half-Heusler MgAgSb; r2SCAN; smallest eigenvalue of the plasma frequency tensor 2.48 eV; flat-surface solar absorptance 57 %; quasi-static Q_LSPR (−ε1/ε2) at 250 nm 0.88; optical reflectance for 250 nm light 61 %; T_vis (daylight, 10 nm thick film) 27 %; polarization-dependent reflectance difference (250 nm) 0 points
tetragonal Mn1 Na1 Sb1 (P4/nmm); r2SCAN+rVV10, averaged at 300 K; average hole effective mass 0.60 m0
tetragonal F7 Li7 Mn2 O2 (I4/mmm); r2SCAN+U; computed Eg 2.82 eV
Ta2Ni3S8 (Pbam); r2SCAN, averaged at 300 K; average hole effective mass 2.63 m0
tetragonal Ba1 In2 Te4 (I-4); r2SCAN+rVV10; crystal density 5.42 g cm⁻³; cohesive energy 3.41 eV atom⁻¹
rhombohedral B1 Pt1 Tc1 (R-3m); r2SCAN; ΔHf -0.30 eV atom⁻¹
tetragonal Ag2 Ba1 O4 (I4_1/a); HSE06; net magnetic moment μ 0.00 μB per atom
tetragonal Cu1 P2 Sc1 (P4/nmm); r2SCAN+rVV10, for the best-conducting or the mean polarisation; first plasmon energy Ep (best-conducting or mean polarisation) 18.78 eV
trigonal Be2 Pt2 Si1 (P3m1); r2SCAN; net magnetic moment μ 0.00 μB per atom
tetragonal Be1 Nb2 (I4/mcm); isotropic Eliashberg theory in PBEsol; Tc (isotropic Migdal–Eliashberg) 2.9 K
trigonal B3 Ga2 N3 Te2 (P3); HSE06+D3; net magnetic moment μ 0.00 μB per atom
trigonal As3 Br3 O3 (P31m); r2SCAN+D4; crystal density 3.45 g cm⁻³; energy relative to competing phases 71 meV/atom